{"formula": "Al₅ZnAg₆", "sg": "No. 12", "xc": "r2SCAN", "average QTAIM atomic volume of Ag [Å³]": 19.2, "average QTAIM atomic volume of Zn [Å³]": 15.1, "average QTAIM atomic volume of Al [Å³]": 13.0}